First-principles data

compound & case & method & remark & result \\
\hline
Hf$_{2}$Si$_{2}$O$_{5}$N$_{2}$ in non-crystalline form & reaction Hf-N + H2 → Hf-H + H-N of one molecule with one Hf-N bond, at one 2.41 Å bond picked as typical, with the attacked Hf bonded to 5 O and 3 N, and the leaving N to 2 Si and 2 Hf at angles of 90°, 97° and 129° to the bond & r²SCAN+rVV10 & a learned potential made the glass; other bonds change too; the attacked bond doesn't fully break; the search may have missed a lower form; the product is barely a minimum & ZPE correction to ΔE$_{rxn}$ (relative to the separated gas molecule and glass) 0.23 eV \\
alpha-GaN & defect pair of a Be atom occupying a Ga lattice site and a Si atom occupying a Ga lattice site (Be$_\text{Ga}$–Si$_\text{Ga}$), charge 0, Cs symmetry & HSE06 at r²SCAN's lattice & - & mean separation of the defect's silicon atom from 4 neighbouring nitrogen atoms 1.784 Å; mean separation of the defect's beryllium atom from 3 neighbouring nitrogen atoms 1.796 Å \\